{"compound": "YScPt", "space_group": "P-62m", "method": "r2SCAN", "Drude plasma frequency [eV]": 2.36, "rms band velocity at the Fermi level [×10⁵ m/s]": 2.15, "interconnect figure of merit ρλ [×10⁻¹⁶ Ω m²]": 23.0, "ωp,min [eV]": 1.59, "max. plasma freq. [eV]": 3.42, "figure of merit ρλ along the optimal transport axis [×10⁻¹⁶ Ω m²]": 12.8}
{"compound": "GdCuAl2", "space_group": "Cmmm", "method": "r2SCAN", "Drude plasma frequency [eV]": 3.80, "rms band velocity at the Fermi level [×10⁵ m/s]": 4.89, "interconnect figure of merit ρλ [×10⁻¹⁶ Ω m²]": 17.7, "ωp,min [eV]": 3.17, "max. plasma freq. [eV]": 4.31, "figure of merit ρλ along the optimal transport axis [×10⁻¹⁶ Ω m²]": 13.6}
{"compound": "Ca2Au4ZnSn3", "space_group": "P-4m2", "method": "r2SCAN", "Drude plasma frequency [eV]": 5.06, "rms band velocity at the Fermi level [×10⁵ m/s]": 7.69, "interconnect figure of merit ρλ [×10⁻¹⁶ Ω m²]": 15.6, "ωp,min [eV]": 4.81, "max. plasma freq. [eV]": 5.18, "figure of merit ρλ along the optimal transport axis [×10⁻¹⁶ Ω m²]": 14.1}
{"compound": "Zn7Ga", "space_group": "Fm-3m", "method": "r2SCAN", "Drude plasma frequency [eV]": 11.24, "rms band velocity at the Fermi level [×10⁵ m/s]": 15.9, "interconnect figure of merit ρλ [×10⁻¹⁶ Ω m²]": 6.27}
{"compound": "Ru2CuZn", "space_group": "P4mm", "method": "r2SCAN", "Drude plasma frequency [eV]": 4.81, "rms band velocity at the Fermi level [×10⁵ m/s]": 4.99, "interconnect figure of merit ρλ [×10⁻¹⁶ Ω m²]": 11.0, "ωp,min [eV]": 2.99, "max. plasma freq. [eV]": 5.50, "figure of merit ρλ along the optimal transport axis [×10⁻¹⁶ Ω m²]": 8.32}
{"compound": "Na3HgF6", "space_group": "R3", "method": "r2SCAN", "Drude plasma frequency [eV]": 0.49, "rms band velocity at the Fermi level [×10⁵ m/s]": 0.36, "interconnect figure of merit ρλ [×10⁻¹⁶ Ω m²]": 79.8, "ωp,min [eV]": 0.39, "max. plasma freq. [eV]": 0.64, "figure of merit ρλ along the optimal transport axis [×10⁻¹⁶ Ω m²]": 48.8}
{"compound": "Zr3NiRu2", "space_group": "P4/mmm", "method": "r2SCAN", "Drude plasma frequency [eV]": 3.17, "rms band velocity at the Fermi level [×10⁵ m/s]": 4.30, "interconnect figure of merit ρλ [×10⁻¹⁶ Ω m²]": 23.9, "ωp,min [eV]": 2.75, "max. plasma freq. [eV]": 3.36, "figure of merit ρλ along the optimal transport axis [×10⁻¹⁶ Ω m²]": 21.6}
{"compound": "Ni6Rh5Pt", "space_group": "Immm", "method": "r2SCAN", "Drude plasma frequency [eV]": 5.93, "rms band velocity at the Fermi level [×10⁵ m/s]": 4.08, "interconnect figure of merit ρλ [×10⁻¹⁶ Ω m²]": 6.88, "ωp,min [eV]": 5.84, "max. plasma freq. [eV]": 6.02, "figure of merit ρλ along the optimal transport axis [×10⁻¹⁶ Ω m²]": 6.71}